Mg3Rh3In in R-3m, neutral In-on-Mg antisite, 28-atom cell
functional: SCAN+rVV10
near-Fermi-level density of states (DOS, window half-width ≈ 0.4 eV): 0.267 states/eV per atom

HfTi3CrC5 in No. 160, point defect V_{C}× (site 5 of 5), 40-atom cell
functional: r2SCAN meta-GGA
remark: doubtful: the cells may be in different spin or electronic states, so their differences needn't come from the stated change
near-Fermi-level density of states (DOS, window half-width ≈ 0.4 eV): 0.287 states/eV per atom
near-E_F spin polarization: 32.12 %
cell spin magnetic moment: 7.228 Bohr magnetons
maximum local spin moment: 1.930 Bohr magnetons

Y2Sc2CSb2 in No. 139
functional: HISS
near-Fermi-level density of states (DOS, window half-width ≈ 0.4 eV): 0.597 states/eV per atom

Ti2TaMoAl8 in No. 25
functional: HSE06 hybrid DFT
near-Fermi-level density of states (DOS, window half-width ≈ 0.4 eV): 0.385 states/eV per atom

Mg2IrCuO6 in No. 146, point defect V_{Cu}×, 40-atom cell
functional: r2SCAN+SOC
near-Fermi-level density of states (DOS, window half-width ≈ 0.4 eV): 0.526 states/eV per atom

RuPtNi2Al4 in P4/mmm, Au substituting for Ni (site 1 of 2), 1 in 8
functional: SOGGA
near-Fermi-level density of states (DOS, window half-width ≈ 0.4 eV): 0.388 states/eV per atom

Zr2GaN in No. 166
functional: DFT-LDA
near-Fermi-level density of states (DOS, window half-width ≈ 0.4 eV): 0.388 states/eV per atom

Ta6C3N in R3
functional: HISS
near-Fermi-level density of states (DOS, window half-width ≈ 0.4 eV): 0.306 states/eV per atom

RuPtNiAl3 in No. 99
functional: r2SCAN meta-GGA
near-Fermi-level density of states (DOS, window half-width ≈ 0.4 eV): 0.289 states/eV per atom

Zr5S2 in C2/c
functional: DFT-LDA
near-Fermi-level density of states (DOS, window half-width ≈ 0.4 eV): 0.738 states/eV per atom

Rh3NiB2 in No. 12, point defect V_{Ni}×, 36-atom cell
functional: DFT (PBEsol)
near-Fermi-level density of states (DOS, window half-width ≈ 0.4 eV): 0.678 states/eV per atom

CrGa4 in No. 229
functional: SG4
near-Fermi-level density of states (DOS, window half-width ≈ 0.4 eV): 0.264 states/eV per atom

VWMoPd in I4mm
functional: r2SCAN meta-GGA
remark: doubtful: the average over energy may be far from the value at the Fermi level itself, and can even change the other way
near-Fermi-level density of states (DOS, window half-width ≈ 0.4 eV): 0.670 states/eV per atom

ThFe2Si2 in No. 139, point defect V_{Si}×, 25-atom cell
functional: DFT (PBEsol)
near-Fermi-level density of states (DOS, window half-width ≈ 0.4 eV): 0.809 states/eV per atom
near-E_F spin polarization: -13.56 %
cell spin magnetic moment: 3.709 Bohr magnetons
maximum local spin moment: 1.089 Bohr magnetons

In3Bi3Se8 in No. 166
functional: HSE06 hybrid DFT
near-Fermi-level density of states (DOS, window half-width ≈ 0.4 eV): 0.205 states/eV per atom

MnFe3Co10 in No. 6
functional: DFT (PBEsol)
remark: doubtful
near-Fermi-level density of states (DOS, window half-width ≈ 0.4 eV): 1.319 states/eV per atom
near-E_F spin polarization: -31.18 %
maximum local spin moment: 1.670 Bohr magnetons
ΔE_mix vs. R-3m Mn2Co5 and R-3m Fe2Co5: -10.41 meV/atom

BaScP2O8 in P-3m1
functional: HSE06 hybrid DFT
near-Fermi-level density of states (DOS, window half-width ≈ 0.4 eV): 0.575 states/eV per atom

D022 VPt3 in No. 139
functional: HSE12s
near-Fermi-level density of states (DOS, window half-width ≈ 0.4 eV): 0.573 states/eV per atom
near-E_F spin polarization: 36.85 %
maximum local spin moment: 2.115 Bohr magnetons
observed: VPt3 (phase not stated): ordered moment 1 μB (for V, 1.7 K, atomically ordered)

In5Sn2Bi5 in C2/m
functional: DFT (PBEsol)
near-Fermi-level density of states (DOS, window half-width ≈ 0.4 eV): 0.516 states/eV per atom

TiRh7 in No. 225, point defect Rh_{Ti}×, 32-atom cell
functional: r2SCAN meta-GGA
near-Fermi-level density of states (DOS, window half-width ≈ 0.4 eV): 1.067 states/eV per atom

SrIn4Ga3 in P4/mmm, Al substituting for Ga (5-fold site), 1 in 12
functional: HISS
near-Fermi-level density of states (DOS, window half-width ≈ 0.4 eV): 0.273 states/eV per atom

Zr8C4N in No. 166
functional: DFT (PBEsol)
remark: doubtful: the average over energy may be far from the value at the Fermi level itself, and can even change the other way
near-Fermi-level density of states (DOS, window half-width ≈ 0.4 eV): 0.399 states/eV per atom

La2Fe2GeSi in P4mm, neutral Fe interstitial, 24-atom cell
functional: vdW-DF-C09
near-Fermi-level density of states (DOS, window half-width ≈ 0.4 eV): 0.913 states/eV per atom

ZrCoPt2 in No. 139, point defect V_{Zr}×, 36-atom cell
functional: r2SCAN+rVV10
near-Fermi-level density of states (DOS, window half-width ≈ 0.4 eV): 0.505 states/eV per atom
near-E_F spin polarization: -28.13 %
cell spin magnetic moment: 16.43 Bohr magnetons
maximum local spin moment: 2.070 Bohr magnetons